Computed values

RuNiSn8 in I-4c2, no. 120 | DFT (PBEsol) | formation energy per atom: -0.14 eV/atom
ZrV3Si2Ge2 in Pm | DFT (PBE) (remark: doubtful: it includes the strain energy of another functional's geometry) | formation energy per atom: -0.32 eV/atom